Calculated properties

At the DFT (PBEsol) level, Cl on Se's site next to interstitial H in 2H-WSe2 in P63/mmc (2H polytype, at the measured lattice, charge -1, Cs symmetry, local vibrational mode: the 3rd highest of 3) shows a harmonic frequency of 766 cm-1. According to HSE06 hybrid DFT, an N dangling-bond site backed by two Si with H added, close to the Si3N4/polar-Al0.25Ga0.75N interfaces (2.8 Å into the amorphous Si3N4 from interface 1, the metal face, (0001), of Al0.25Ga0.75N against Si3N4) (remark: one site in one model) has a net spin polarization N↑ − N↓ in charge state +1 of 1 Bohr magnetons and a largest Hirshfeld atomic magnetic moment, on N, in charge state +1 of 0.61 Bohr magnetons. According to ωB97M-V/SMD//B3LYP-D4, aqueous Ta-O scission with F⁻ as the etching species (TaO(OH)2-OTaO(OH)2 cluster for Ta2O5) (no further explicit waters, etchant at 1 mol/L, a path on which the metal first binds the new group) (remark: this method missed its lab check; includes the metal's uptake of water; the metal may hold too few waters; with so few waters the separated reactants lie too high, so the etchant seems too reactive; forms with a further bridge, which can be much lower, were left out) has an electronic complexation energy (reactant complex minus separated reactants) of -81.3 kJ mol⁻¹, a ΔE‡_el (separated reactants → TS1, Ta-F bond formation) of -73.0 kJ mol⁻¹, a relative electronic energy of the intermediate with the bond uncleaved and a new ligand other than water at the metal center (separated reactants = 0) of -154.6 kJ mol⁻¹, an electronic energy of the second transition state (Ta–O bond breaking) with respect to the isolated reactants of -71.6 kJ mol⁻¹ and an electronic energy of the post-reaction complex with respect to the separated reactants of -79.4 kJ mol⁻¹. At the r2SCAN meta-GGA level, Mg substituting for In in bixbyite diindium trioxide (on the In site with 6 O neighbours at a mean 2.19 Å, net spin 1 μB at charge 0 and 0 μB at charge -1, in a metastable form at charge -1) (remark: the same atoms are lower as another defect; this method missed its lab check) shows an E(0/-) - E_VBM of 0.28 eV and an E_CBM - E(0/-) of 1.39 eV.